Calculated properties

According to SevenNet-0 (machine-learned potential), Bi4Se3O4 (space group Amm2) (under biaxial strain of -1.2% in the (010) plane) has an energy relative to the unstrained cell of 1.797 meV/atom and a mean in-plane stress, positive in tension of -1.197 GPa.